First-principles data

Formula & Space group & System & Theory & Remark & Result \\
\hline
gas-phase ligand exchange Sc(MeCp)3 + Al(CH3)3 → Sc(MeCp)2(CH3) + Al(MeCp)(CH3)2 & - & - & ωB97M-V//ωB97X-D3(BJ) & - & transmission coefficient κ (Eckart tunneling, highest TS, 100 °C) 1; transmission coefficient κ (Eckart tunneling, highest TS, 200 °C) 1; transmission coefficient κ (Eckart tunneling, highest TS, 300 °C) 1; transmission coefficient κ (Eckart tunneling, highest TS, 400 °C) 1 \\
rutile GeO$_{2}$ & - & Os substitutional on Ge (Os$_\text{Ge}$), charge 0, spin 1, about D2h symmetry, nucleus: O with 2 Ge at 1.86 to 1.89 Å and 1 Os at 1.97 Å, 1.97 Å from the atom with the most spin, mean of 4 alike & r²SCAN on HSE06 geometries & - & oxygen-17 quadrupole coupling constant (QCC) 6.41 MHz; net spin within the atom's Voronoi cell 0.088 electrons \\
the reaction Hf(cyclo[CCHCHCHCH])(NH)Cl* → Hf(NH)Cl* + cyclo[CCHCHCHCH]* on Hf/N-terminated HfN(100) & - & - & RPBE//rev-vdW-DF2 & the saddle has no imaginary mode on a rigid slab; a much lower path may exist; DFT didn't follow the whole path & activation barrier relative to the adsorbed reactant 2.47 eV \\
the gas-phase reaction FeCp2 → FeCp + Cp & - & - & a collision-limit estimate on ωB97M(2)//PBE0-D3(BJ) & not checked against measurements; far from the other functionals; a ground state's spin is unsure & maximum possible log10 k∞ at 200 °C, k∞ in s⁻¹ -45.3; maximum possible log10 k∞ at 300 °C, k∞ in s⁻¹ -33.4; maximum possible log10 k∞ at 400 °C, k∞ in s⁻¹ -25.0 \\
SiMe3Cl adsorbed on GaN(10-10), with one OH on each top Ga and one H on each top N & - & coverage 1.01 per nm², intact & HSE06-D3//r²SCAN+rVV10 & not checked against measurements; at best metastable, as a reacted form is lower in r2SCAN+rVV10 & adsorption energy (negative if bound) -0.59 eV \\
O vacancy near the interface of orthorhombic HfO$_{2}$(100) on amorphous SiO$_{2}$ & - & 3.0 Å into the amorphous SiO2 from interface 1, at a site bonded to 2 Si, Fermi level at the VBM of orthorhombic HfO2, against O2 molecules & DFT-HSE06 & one site in one model; not checked against measurements & formation energy (q = +2) 0.84 eV; formation energy (q = +1) 3.58 eV; formation energy (q = 0) 5.42 eV \\
Si interface diffusion at the Rh(111) ∥ α-quartz SiO$_{2}$(0001) CSL interface (O-terminated) & - & near-coincidence 13:4 cell, rotated through 13.9°, SiO$_{2}$ layer under -1.5% and -1.5% in-plane strain & RPBE & the same calculation in r2SCAN missed its lab check; an idealized interface; metastable, as the host can rebuild around the defect; may depend on the cell's width & [$\bar{1}$01] diffusion activation energy, migration plus any defect formation 3.25 eV; [1$\bar{2}$1] diffusion activation energy, migration plus any defect formation 3.25 eV; activation energy in the easiest direction minus the bulk value 0.63 eV; activation energy of the triple product sδD_gb minus that of bulk diffusion (easiest direction) -2.51 eV \\
α-Al$_{2}$O$_{3}$ & R$\bar{3}$c & interstitial H neighboring a Mg substitutional on Al (H$_\text{i}$–Mg$_\text{Al}$), net spin moment: 1 μB for charge +1, 0 μB for charge 0, metastable defect configuration for charge +1 & DD-r²SCAN + one-dimensional multiphonon theory with HSE06 coupling & one charge is never the lowest (negative U); from an extrapolated curve; such values missed their lab check badly, and real capture can be far faster & hole capture cross section by direct multiphonon emission at 300 K for the defect in charge state 0 2.1e-15 cm² \\
a-In-Ga-O (cation ratio In:Ga = 1:1) & - & In atom (neighbours O at 2.06, 2.09, 2.10, 2.20 and 2.26 Å; nearest metal Ga at 3.08 Å; 4.66 Å from the defect) at an O vacancy (charge +1; the missing O was bonded to 1 In and 2 Ga; nearest metals Ga at 1.6 Å, In at 2.1 Å, Ga at 2.8 Å, In at 3.4 Å and Ga at 3.5 Å) & DFT-r2SCAN & a learned potential made the glass & integrated s spin density within the atom's PAW sphere 0.005 electrons; l = 1 projected spin population in the atom's PAW augmentation sphere 0.002 electrons; atomic d spin population ρ$_{d}$ within the PAW radius 0.001 electrons \\
interstitial O near the interface of SiO2 on 4H-SiC(11-20) & - & 0.4 Å into the amorphous SiO2 from interface 2, bonded to 1 C + 2 Si at charge 0, bonded to 2 Si at charge -2 & DFT-HSE06 & one site in one model; its rebonding leaves an atom further out short of a bond; its depth differs with its charge; this method missed its lab check & E$_{t}$ − E$_{v}$ (0/-1), 4H-SiC 1.81 eV; E$_{CBM}$ − ε(0/-1) in 4H-SiC 1.33 eV; trap energy E$_{T}$ − E$_{V}$ for the 0/-1 transition, with respect to the a-SiO$_{2}$ valence band 3.92 eV; (0/-1) charge transition level below the CBM of amorphous SiO$_{2}$ 3.55 eV; E$_{t}$ − E$_{v}$ (-1/-2), 4H-SiC 1.94 eV; E$_{CBM}$ − ε(-1/-2) in 4H-SiC 1.19 eV \\
layered hexagonal (held flat) Zn0.67Mg0.33O with Zr on 2.08% of the cation sites and compensating vacancies on 2.08% of the cation sites & - & stress-free, one quasi-random Zn30Mg16ZrO48 cell & r²SCAN+rVV10 & not checked against measurements & unit-cell parameter a 3.437 Å; unit-cell dimension along the c axis 4.380 Å \\
cubic AsGa & - & N substitutional on As neighboring a Ga-on-As antisite (N$_\text{As}$–Ga$_\text{As}$), 0 charge state, spin-1, near-Cs symmetry & PBEsol on HSE06 geometries & the ground state is unsure & sum of As atomic spin populations 0.79 electrons; sum of Ga atomic spin populations 1.21 electrons; sum of N atomic spin populations 0.00 electrons \\
monoclinic HfO2 & P21/c & N on O's site next to Sc on Hf's site, charge -1, spin 1/2, on the O site with 4 Hf at a mean 2.20 Å, about C1 symmetry, nucleus: O with 4 Hf at 2.12 to 2.29 Å, 2.61 Å from the atom with the most spin & r²SCAN on HSE06 geometries & this charge is never the stable one; in a test radical the isotropic part was over 25% off the all-electron value & a$_{iso}$(¹⁷O) -12.2 MHz; anisotropic part b of the ¹⁷O hyperfine interaction (A∥ = a$_{iso}$ + 2b) -4.86 MHz \\
a-In-Ga-O (cation ratio In:Ga = 1:2) & - & O atom (neighbours Ga at 1.86 Å (which has 4 O), Ga at 1.93 Å (4 O), Ga at 2.00 Å (5 O)), quenched structure 6, no defects, broadening of 1 eV, energy axis shifted so the ZnO peak matches experiment & LAK with a full core hole on r²SCAN geometries & not checked against measurements; a learned potential made the glass & maximum cross-section σ$_{max}$ of the 1st of 3 O K-edge absorption peaks 1.45 Mb; cross section at the 2nd of 3 maxima in the O K-edge NEXAFS 0.80 Mb; O K-edge XANES intensity at the top of peak 3 of 3 (as a cross section) 0.53 Mb \\
a-In-Zn-O (cation ratio In:Zn = 5:1) & - & O atom (bonded to 4 In; to 3 In without the defect; 2.37 Å from the defect) at interstitial H (charge -1; as H on metal; nearest metals In at 1.9 Å, In at 1.9 Å, In at 2.3 Å, In at 3.0 Å and Zn at 3.6 Å) & DFT-r2SCAN & not checked against measurements; a learned potential made the glass; usually not the lowest form at this charge; without the cell's charged background, about 0.2 eV higher per unit of positive charge; with the core hole its sign may differ & initial-state O 1s core-level binding energy shift relative to the O average in the defect-free film -0.53 eV; initial-state O 1s core-level binding energy shift relative to the same atom in the defect-free structure -0.15 eV \\
α-cristobalite SiO$_{2}$(101) surface with 4.9 single silanol groups per nm² & - & C atom (bonded to 3 C and Sr; one of 10 alike) of intact adsorbed Sr(C5Me5)2, adsorbate coverage of 0.61 per nm² & HSE06 ΔSCF on r²SCAN+rVV10 geometries & its lab check passed, but had no case like this; at best metastable, as a reacted form is lower & C 1s binding energy (referenced to the vacuum level of the adsorbate-free surface, calibrated to one measured line) 288.16 eV \\
diamond cubic Si & Fd-3m & Al on Si's site next to Pt on Si's site, net spin 1 μB at charge 0 and 0 μB at charge -1 & DFT-HSE06 & the spin is unsure; such values missed their lab check & ΔE$_{rel}$ at q = 0, initial geometry q = -1 0.15 eV; electron–phonon coupling strength (Huang–Rhys factor) in charge state 0, from the geometry of charge state -1 11; effective harmonic phonon energy of the q = 0 potential energy curve in the 0/-1 configuration coordinate diagram 14 meV; ΔE$_{rel}$ at q = -1, initial geometry q = 0 0.17 eV; electron–phonon coupling strength (Huang–Rhys factor) in charge state -1, from the geometry of charge state 0 11; effective harmonic phonon energy of the q = -1 potential energy curve in the 0/-1 configuration coordinate diagram 15 meV \\
surface reaction NO(ads) → N(ads) + O(ads) on Al/Ru-terminated RuAl(110) & - & - & RPBE//rev-vdW-DF2 & not checked against measurements & reaction energy with each species adsorbed separately -1.61 eV \\
monoclinic ZrO2 & P21/c & Cl on O's site, on the O site with 3 Zr neighbours at a mean 2.09 Å, net spin 1 μB at charge +2 and 0 μB at charge +1 & DD-r²SCAN & one charge is never the lowest (negative U) & mass-weighted displacement ΔQ between charge states +2 and +1 3.21 amu^½ Å; largest atomic displacement between the +2 and +1 charge states 0.31 Å \\
gaseous MoCl2Br & - & name: bromodichloromolybdenum & binary-encounter-Bethe (BEB) theory on G0W0 levels//ωB97X-D3(BJ) & not checked against measurements & total electron impact ionisation cross-section at 10 eV 0.104 Å²; total electron impact ionisation cross-section at 12 eV 0.596 Å²; total electron impact ionisation cross-section at 15 eV 3.02 Å²; total electron impact ionisation cross-section at 20 eV 7.14 Å²; total electron impact ionisation cross-section at 30 eV 12.1 Å²; total electron impact ionisation cross-section at 50 eV 15.6 Å² \\
bilayer of GaSe-type GaInS2 (S-In-Ga-S from the bottom) on HfSe2 in AbC CbbC stacking & - & sites labeled bottom to top, uppercase for anions and lowercase for cations, strained to the same lattice parameter & rev-vdW-DF2 & not checked against measurements; sensitive to the choice of valence shells & energy relative to AbC AccA stacking 74.60 meV per unit cell; interlayer spacing d (between the facing atomic planes) 3.612 Å \\
the gas-phase ligand exchange TiH(CH3)Cl2 + SiH4 → TiH2(CH3)Cl + SiH3Cl & - & - & ωB97X-D3(BJ) & - & reaction entropy ΔS$_{r}$ (298 K, 1 bar) 18.3 J/(mol K); ΣZPE(products) − ΣZPE(reactants) -2.9 kJ mol⁻¹ \\
clean Ta-terminated θ-TaN(0001) & - & ordered monolayer of the thiol C8H18S (R-SH → RS* + ½ H2, R = octyl), 3.84 × 10¹⁴ molecules/cm², 2 per cell & rev-vdW-DF2 & this kind of calculation missed its lab check; such changes were mostly too negative & WF shift vs. uncoated substrate -1.95 eV \\
HfO$_{4}$Zr & Pc & zirconium–oxygen divacancy (V$_\text{Zr}$–V$_\text{O}$), O site, 2 Hf + 1 Zr neighbours at a mean 2.11 Å, net moment 1 μB at charge +1 and 0 μB at charge 0, metastable form at charge 0 & DD-r²SCAN & - & (+/0) charge transition level above the VBM 1.90 eV; (+/0) charge transition level below the CBM 4.43 eV \\